Computed values

crystal & case & theory & remark & result \\
\hline
zero-bias junction of w-Al$_{0.86}$B$_{0.14}$N(0001) with Ta-terminated TaN(111) on both sides & thickness: 8 cation planes, alloy ordering: zigzag chains of the minority cation, electrodes: B1 TaN strained to the film, domain state: single & LDA on r2SCAN+rVV10 geometries & the same calculation in r2SCAN+rVV10 missed its lab check; an interface reacted; includes any change in the interface's bonding & electron barrier change ΔΦ$_{n}$ upon polarization switching (away from the electrode minus toward it) -0.07 eV \\
polar orthorhombic Hf$_{0.5}$Zr$_{0.5}$O$_{2}$(111) thin film (space group Pca2_1) with iridium (111) top and bottom electrodes shorted together & 6 cation planes thick, ordered alloy, fcc Ir strained to fit the film, abrupt single-domain model, polarization counted from cubic fluorite, with 1/2 H added for each outermost cation at its top interface, at the bottom electrode & TASK on r2SCAN+rVV10 geometries & the same calculation in r2SCAN+rVV10 missed its lab check; includes any change in the interface's bonding & electron barrier change ΔΦ$_{n}$ upon polarization switching (away from the electrode minus toward it) -0.19 eV \\
zero-bias MIM junction of FE HfO$_{2}$(001) (Pca2_1) with Mo(110) on both sides & 8 cation layers thick, bcc Mo strained to match the film, single domain with abrupt interfaces, polarization relative to cubic fluorite & PBEsol with a finer k-mesh on r2SCAN+rVV10 geometries & the same calculation in r2SCAN+rVV10 missed its lab check; includes any change in the interface's bonding & electron barrier change ΔΦ$_{n}$ upon polarization switching (away from the electrode minus toward it) -0.44 eV \\
a shorted capacitor of polar (Pca21) Hf0.5Zr0.5O2 (001) between Ti-ended TiN(111) electrodes & 8 cation planes thick, ordered alloy, rock-salt TiN strained to fit the film, abrupt single-domain model, polarization counted from cubic fluorite, with Mo in place of the metal of the electrode's first plane at its top interface, at the top electrode & PBEsol with a finer k-mesh on r2SCAN+rVV10 geometries & the same calculation in r2SCAN+rVV10 missed its lab check; includes any change in the interface's bonding & electron barrier change ΔΦ$_{n}$ upon polarization switching (away from the electrode minus toward it) -0.55 eV \\
HfN/Hf$_{0.5}$Zr$_{0.5}$O$_{2}$/HfN capacitor (polar Pca2_1 (001) film, (110) electrodes, short-circuited) & 8 cation layers, ordered alloy, rock-salt HfN strained to match the film, abrupt interfaces, single domain, polarization referenced to cubic fluorite & RPBE on r2SCAN+rVV10 geometries & the same calculation in r2SCAN+rVV10 missed its lab check; the electrode is strained by up to 5.1%; a band edge may be pinned at the Fermi level; electrons in the film probably pin an interface's barrier; includes any change in the interface's bonding & electron barrier change ΔΦ$_{n}$ upon polarization switching (away from the electrode minus toward it) 0.51 eV \\
shorted FeCAP made of (001)-oriented Pca21 Hf$_{0.5}$Zr$_{0.5}$O$_{2}$ and (0001)-oriented, titanium-terminated TiB$_{2}$ electrodes & 8-cation-plane slab with ordered cations, TiB$_{2}$ in the AlB$_{2}$ structure epitaxially strained to the slab, atomically abrupt contacts, no domain walls, zero of polarization at cubic fluorite & spin-polarized r2SCAN+rVV10 on geometries relaxed without spin & the same calculation in r2SCAN+rVV10 missed its lab check; a band edge is near the Fermi level in r2SCAN+rVV10, so carriers may spill into the film; electrons in the film probably pin an interface's barrier; includes any change in the interface's bonding & electron barrier change ΔΦ$_{n}$ upon polarization switching (away from the electrode minus toward it) 0.74 eV \\
shorted Pt(111)/w-Al$_{0.67}$Sc$_{0.33}$N(0001)/W(110) stack, listed bottom/film/top & 8 cation planes thick, ordered alloy with zigzag chains of the rarer cation, fcc Pt and bcc W strained to fit the film, abrupt single-domain model, at the bottom electrode & r2SCAN+rVV10 & this method missed its lab check; an electrode reconstructed; includes any change in the interface's bonding & electron barrier change ΔΦ$_{n}$ upon polarization switching (away from the electrode minus toward it) -0.42 eV; effective interfacial screening length -0.017 Å \\
polar orthorhombic Hf$_{0.5}$Zr$_{0.5}$O$_{2}$(111) thin film (space group Pca2_1) with rhodium (111) top and bottom electrodes shorted together & 6 cation planes thick, ordered alloy, fcc Rh strained to fit the film, abrupt single-domain model, polarization counted from cubic fluorite, with 1/2 O removed and 1/2 N added for each outermost cation at its top interface, at the bottom electrode & PBEsol with a finer k-mesh on r2SCAN+rVV10 geometries & the same calculation in r2SCAN+rVV10 missed its lab check; includes any change in the interface's bonding & electron barrier change ΔΦ$_{n}$ upon polarization switching (away from the electrode minus toward it) -0.16 eV \\
a shorted capacitor of wurtzite Al0.67Sc0.33N (0001) between Pt(111) electrodes & 8 cation planes thick, ordered alloy with zigzag chains of the rarer cation, fcc Pt strained to fit the film, abrupt single-domain model, with Sc in place of all the outermost cations at its top interface, at the bottom electrode & spin-polarized r2SCAN+rVV10 on geometries relaxed without spin & the same calculation in r2SCAN+rVV10 missed its lab check; includes any change in the interface's bonding & electron barrier change ΔΦ$_{n}$ upon polarization switching (away from the electrode minus toward it) -0.15 eV \\
zero-bias MIM junction of FE Hf$_{0.5}$Zr$_{0.5}$O$_{2}$(001) (Pca2_1) with Mo(110) on both sides & 8 cation planes thick, ordered alloy, bcc Mo strained to fit the film, abrupt single-domain model, polarization counted from cubic fluorite, with 1/2 O removed for each outermost cation at its top interface, at the top electrode & LDA on r2SCAN+rVV10 geometries & the same calculation in r2SCAN+rVV10 missed its lab check; includes any change in the interface's bonding & electron barrier change ΔΦ$_{n}$ upon polarization switching (away from the electrode minus toward it) 0.33 eV \\
a shorted capacitor of polar (Pca21) Hf0.5Zr0.5O2 (001) between W(110) electrodes & 8 cation planes thick, ordered alloy, bcc W strained to fit the film, abrupt single-domain model, polarization counted from cubic fluorite, with Zr in place of all the outermost cations at its top interface, at the top electrode & PBEsol with a finer k-mesh on r2SCAN+rVV10 geometries & the same calculation in r2SCAN+rVV10 missed its lab check; includes any change in the interface's bonding & electron barrier change ΔΦ$_{n}$ upon polarization switching (away from the electrode minus toward it) -0.46 eV \\
RuAl/Hf$_{0.5}$Zr$_{0.5}$O$_{2}$/RuAl capacitor (polar Pca2_1 (001) film, (110) electrodes, short-circuited) & 8-cation-plane slab with ordered cations, RuAl in the CsCl structure epitaxially strained to the slab, atomically abrupt contacts, no domain walls, zero of polarization at cubic fluorite & TASK on r2SCAN+rVV10 geometries & the same calculation in r2SCAN+rVV10 missed its lab check; includes any change in the interface's bonding & electron barrier change ΔΦ$_{n}$ upon polarization switching (away from the electrode minus toward it) -0.04 eV \\